DFT results

La3Ge (P42/n); PBEsol; formation energy: -0.49 eV/atom
wadeite (K2ZrSi3O9); r2SCAN+rVV10; density: 3.15 g/cm³; energy above competing phases: -5 meV/atom; cohesive energy: 6.29 eV/atom; vs experimental value: density 3.1 g/cm³ (wadeite)
Bi8S3 (R-3m); r2SCAN+rVV10; shear modulus: 19 GPa; Young's modulus: 49 GPa
titanium gallium antimonide (Ti10Ga3Sb3) (#42), (151) surface; r²SCAN; surface energy: 1.70 J/m2
niobium gallium carbide (Nb4GaC3) (#194); r²SCAN; net magnetic moment: 0.00 μB/atom
intermetallic Ca2MnPt2 (#71); r²SCAN; formation energy: -0.86 eV/atom
Co7Ge (Pmm2); r²SCAN; formation energy: 0.03 eV/atom
FeIrO4 (I41md); r2SCAN+U; shear modulus: 89 GPa; Young's modulus: 236 GPa
CaNi2GeSb (105) (#107), spin-unpolarized; r²SCAN; surface energy: 0.84 J/m2
RbNa2BO3 (#59); r²SCAN; formation energy: -2.14 eV/atom
Sb2(SO3)2(SO4) (#15); HSEsol; calculated least direct gap: 5.31 eV; density: 3.85 g/cm³; energy above competing phases: 64 meV/atom
Sr3NpO6 (R-3); r²SCAN; shear modulus: 34 GPa; Young's modulus: 92 GPa
BaCa2Cl6 (P-31m); HSE06; calculated least direct gap: 7.01 eV; calculated band gap with spin-orbit coupling: 6.99 eV
TlYSe2 (R-3m), (0001) surface; r2SCAN+rVV10; ionization energy: 4.22 eV
NaSCN (Pnma); r2SCAN+rVV10; bulk modulus: 19 GPa
SnBi4Po7 (P-3m1); r2SCAN+rVV10; net magnetic moment: 0.00 μB/atom